Simulation summary

## Ge(100)-2×1 with the dangling bond of every dimer atom saturated by one H, etch step (*Ge)2(*GeH)Ge• + C2F6(g) → (*Ge)2(*GeH)GeF + CF3(CF2)(g) (the dangling bond taking F from C2F6), 1.28 nm² surface cell
HSE06-D3(BJ)//r2SCAN+rVV10 with a ωB97M-V cluster correction results
remark: r2SCAN+rVV10 missed its lab check on barriers; semilocal DFT tends to lower or remove radicals' barriers
forward barrier from the adsorbed state: 1.75 eV
transition state energy E_TS referenced to the free reactants: 1.54 eV
reverse activation energy relative to the adsorbed products: 1.18 eV
effective barrier (largest energy rise from an earlier to a later state along the pathway, including desorption): 1.75 eV

## α-cristobalite SiO2(101) with 4.9 single silanols per nm², reaction O-AlMe2* + H2O2 → O-AlMe(OOH)* + CH4 (co-reactant's ligand exchange; following O-H* + AlMe3 → O-AlMe2* + CH4; the grafted Al is bonded to one O and one OH of the surface), 1.63 nm² cell
rev-vdW-DF2//r2SCAN+rVV10 results
remark: r2SCAN+rVV10 missed its lab check on barriers
forward barrier from the adsorbed state: 0.71 eV
transition state energy E_TS referenced to the non-interacting reactants: -0.10 eV
reverse activation energy relative to the adsorbed products: 1.04 eV

## β-Si3N4(0001) with 6.0 NH2 and 6.0 NH per nm², reaction N-W(NtBu)2(NMe2)* + N2H4 → N-W(NtBu)2(NHNH2)* + HNMe2 (co-reactant's ligand exchange; following N-H* + W(NtBu)2(NMe2)2 → N-W(NtBu)2(NMe2)* + HNMe2; the grafted W is bonded to one NH of the surface), 1.50 nm² cell
RPBE//r2SCAN+rVV10 results
remark: r2SCAN+rVV10 missed its lab check on barriers
forward barrier from the adsorbed state: 1.55 eV
transition state energy E_TS referenced to the non-interacting reactants: 1.57 eV
reverse activation energy relative to the adsorbed products: 0.79 eV

## H-covered Si0.5Ge0.5(100) surface (2×1, 1 H on each dimer atom), etch step (*Ge)2(*SiH)Ge• + CCl4(g) → (*Ge)2(*SiH)GeCl + CCl3(g) (the dangling bond taking Cl from CCl4), 1.22 nm² surface cell
rev-vdW-DF2//r2SCAN+rVV10 results
remark: r2SCAN+rVV10 missed its lab check on barriers; one random arrangement of the alloy; semilocal DFT tends to lower or remove radicals' barriers
forward barrier from the adsorbed state: 0.00 eV
transition state energy E_TS referenced to the free reactants: -0.34 eV
reverse activation energy relative to the adsorbed products: 0.66 eV
effective barrier (largest energy rise from an earlier to a later state along the pathway, including desorption): 0.23 eV

## clean Si(111) 2×2 surface with Si adatoms, reaction Sb(CH3)3(g) → Sb(CH3)2* + CH3* (dissociative adsorption; Sb(CH3)2 goes to the Si rest atom and CH3 to the Si adatom) at an adatom and the nearest rest atom (bare Si and bare Si), 1.54 nm² surface cell
RPBE//r2SCAN+rVV10 results
remark: r2SCAN+rVV10 missed its lab check on barriers; a spin crossing wasn't calculated; the path was followed in a higher electronic state; the surface has already gained unpaired spins
E_a (relative to the adsorbed state): 0.77 eV

## hydroxylated monoclinic HfO2(-111), with 2.3 terminal OH and 2.3 bridging OH per nm², reaction O-H* + Ga(NMe2)3 → O-Ga(NMe2)2* + HNMe2 (first ligand exchange), 1.31 nm² cell
r2SCAN+rVV10 results
remark: this method missed its lab check on barriers; the reference surface relaxed to a lower form; the surface rearranged as it relaxed
E_a (relative to the adsorbed state): 0.51 eV
relative energy of the transition state (zero = separated reactants): -2.70 eV
reverse activation energy from the adsorbed products: 1.04 eV
overall reaction barrier, maximum energy rise from any state to a subsequent state, including product desorption: 0.83 eV

## H-covered AlN(0001), reaction Ga(C2H5)3(g) + H* → Ga(C2H5)2* + C2H6(g) (exchange with a surface group; the molecule's C atom bonds to the surface group's H atom, and the rest of the molecule stays on the surface) at a surface Al atom, H on three top atoms in four, 1.00 nm² cell
ωB97M-V//r2SCAN+rVV10 results
remark: not checked against measurements; a higher saddle may lie on the way; a lower path may exist; the saddle covers only a later part of the step
E_a (relative to an intermediate): 2.47 eV
relative energy of the transition state (zero = separated reactants): -0.58 eV

## hydroxylated α-Al2O3(0001), with 5.1 terminal OH and 5.1 bridging OH per nm², reaction O-H* + MgCp2 → O-Mg(C5H5)* + CpH (first ligand exchange), 1.37 nm² supercell
RPBE//r2SCAN+rVV10 results
remark: r2SCAN+rVV10 missed its lab check on barriers; other bonds change too
largest minimum-to-saddle energy rise: 1.09 eV
transition state energy E_TS referenced to the non-interacting reactants: 1.45 eV
reverse activation energy relative to the adsorbed products: 1.03 eV